Calculated properties

DFT-r2SCAN gives In3BN2P2 (P-4m2) (-0.75% biaxial strain in the (001) plane) a DOS near EF (about ±0.2 eV) of 0.104 states/eV per atom, a total energy per atom referenced to zero strain of 0.994 meV per atom and an average in-plane stress (tensile positive) of -1.216 GPa.
TPSSh gives LuCuSe2 (Pnma) a calculated minimum direct band gap of 2.052 eV.
PET-OMat-S (machine-learned potential) predicts that ordered Ba0.25Sr0.75AgP0.5As0.5 (Cm, monoclinic) has a cell volume per atom of 25.4 A^3/atom.
DFT-r2SCAN predicts that Na2Li2PtO4 (sodium lithium platinum oxide) (C2/m, monoclinic) (remark: without LO-TO splitting) has an ω_max(Γ) of 601 cm^-1.